Q: What does HSE06 on r2SCAN geometries give for an O atom (bonded to 1 In, 1 Ga and 1 Zn; 2.62 Å from the defect) at an O vacancy holding two H (charge 0; as two H on metals; the missing O was bonded to 2 In, 1 Ga and 1 Zn; nearest metals Ga at 1.7 Å, Zn at 2.1 Å, In at 2.5 Å, In at 2.8 Å and Ga at 2.9 Å) in low-density amorphous InGaZnO$_4$ (5.53 g/cm³) (remark: such values missed their lab check; a learned potential made the glass)?
A: The quadrupole coupling C_Q of ¹⁷O is 5.03 MHz.

Task: estimate the r2SCAN-D4//ωB97X-D3(BJ) result for the gas-phase ion-pair formation e⁻ + HfClBr2 → HfClBr⁺ + Br⁻ + e⁻ (remark: not checked against measurements).
Answer: thermochemical threshold energy at 0 K 8.71 eV

Q: What does ωB97M-V//r2SCAN+rVV10 give for the reaction BuSH → SBu* + H* (by S-H scission, opening one of the surface's Si-O bonds; BuSH = butanethiol) on amorphous SiO$_2$ with 4.1 OH/nm² (simulation cell cross-section 1.45 nm²) (remark: r2SCAN+rVV10 missed its lab check on barriers; a lower path may exist; one patch of a glass that a learned potential made; the slab has a lower form)?
A: The activation barrier (from the adsorbed state) is 1.76 eV and the transition-state energy (relative to the separated reactants) is 0.82 eV.

Task: estimate the HSE06 hybrid DFT result for the complex formed by N at a substitutional site and interstitial N (N$_\text{Si}$–N$_\text{i}$) in Si-I (ground-state configuration in each charge state).
Answer: relaxation volume (charge 0) -20.4 Å³, slope of the formation energy with tensile biaxial strain in the (001) plane (charge 0, minimum over orientations) 2 meV/%, slope of the formation energy with tensile biaxial strain in the (001) plane (charge 0, maximum over orientations) 234 meV/%, slope of the formation energy with tensile strain under uniaxial stress along [110] (charge 0, minimum over orientations) -28 meV/% and slope of the formation energy with tensile strain under uniaxial stress along [110] (charge 0, maximum over orientations) 135 meV/%

Task: estimate the r2SCAN with HSE06 band edges result for interstitial Cr (Cr$_\text{i}$) in β-Si$_3$N$_4$ (space group P6$_3$/m) (remark: a lower state may be missing; a charge may not be stable; the carriers may be the host's own; a further charge may be stable).
Answer: highest stable charge 3 e

Task: estimate the RPBE ΔSCF on r2SCAN+rVV10 geometries result for a C atom (bonded to O and Mo; one of 3 alike) of intact adsorbed Mo(CO)6 on clean Mo(110) (0.89 nm⁻² coverage) (remark: not checked against measurements; partly dissociated, with a bond stretched by over 18%).
Answer: core-level C 1s binding-energy shift (relative to C bonded to O and Mo in gaseous hexacarbonylmolybdenum, after adding the adsorbate-free surface's work function) -2.76 eV

Task: estimate the HSE06 ΔSCF on r2SCAN+rVV10 geometries result for an N atom (bonded to 2 H and N, and to Hf of the surface; donating an H bond to O) of intact adsorbed N2H4 on pristine (-111) facet of m-HfO$_2$ (0.76 nm⁻² coverage) (remark: its lab check passed, but had no case like this).
Answer: core-level N 1s binding energy (from the vacuum level of the adsorbate-free surface, calibrated to one measured line) 406.62 eV

Task: estimate the r2SCAN + Boltzmann transport with a constant relaxation time result for CaPtGe$_2$ (space group Immm) (structure optimized with r2SCAN, axes chosen so that c > b > a) (remark: this method missed its lab check on Hall coefficients for a constant mean free path; a component's sign depends on the scattering that is assumed; so anisotropic that a polycrystal's value can lie far from the mean).
Answer: ordinary weak-field Hall coefficient at 295 K (negative if electron-like) (field along a) -2.75 ×10⁻¹⁰ m³/C, ordinary weak-field Hall coefficient at 295 K (negative if electron-like) (field along b) 1.85 ×10⁻¹⁰ m³/C, ordinary weak-field Hall coefficient at 295 K (negative if electron-like) (field along c) 0.509 ×10⁻¹⁰ m³/C and ordinary weak-field Hall coefficient at 295 K (negative if electron-like) (averaged over directions) -0.129 ×10⁻¹⁰ m³/C

Task: estimate the r2SCAN+rVV10 result for Cd-substituted ZnO in the zinc blende structure, with a Cd cation site fraction of 41.7% (zero pressure, one Zn$_{28}$Cd$_{20}$O$_{48}$ SQS) (remark: the same calculation in HSE06 missed its lab check).
Answer: calculated band gap (counting any defect levels) 0.44 eV

Q: What does detailed balance with unit sticking on rev-vdW-DF2 give for AlHCl$_2$_ads on copper (111) (remark: this method missed its lab check on binding energies)?
A: The log10 of the desorption rate constant in s⁻¹ (200 °C) is 1.8, the log10 of the desorption rate constant in s⁻¹ (300 °C) is 4.3 and the log10 of the desorption rate constant in s⁻¹ (400 °C) is 6.0.

Q: What does optB88-vdW//rev-vdW-DF2 give for RuO$_4$(g) + 4 CH$_3$OH(g) → Ru(s) + 4 HCHO(g) + 4 H$_2$O(g) (remark: this method missed its lab check, putting depositions too far uphill)?
A: The electronic reaction energy is -1.64 eV, the reaction free energy with each gas at 1 bar (200 °C) is -4.11 eV, the reaction free energy with each gas at 1 bar (300 °C) is -4.55 eV and the reaction free energy with each gas at 1 bar (400 °C) is -4.98 eV.

Task: estimate the HSE06 hybrid DFT result for interstitial H in amorphous In-Ga oxide (In:Ga = 3:1) (180-atom sample no. 8, Fermi level at the conduction band minimum, against ½H2) (remark: a learned potential made the glass; not checked against measurements).
Answer: formation energy at the most stable site (charge +1) -1.58 eV and formation energy at the most stable site (charge -1, counting only the hydride at -1) 1.29 eV

Q: What does r2SCAN with semicore states give for an O atom (bonded to 2 Ga and 1 Zn at 1.85 to 2.00 Å) in amorphous In-Ga-Zn oxide (In:Ga:Zn = 1:2:1) (defect-free, quenched sample 2) (remark: such values missed their lab check; a learned potential made the glass)?
A: The quadrupole coupling C_Q of ¹⁷O is 6.26 MHz.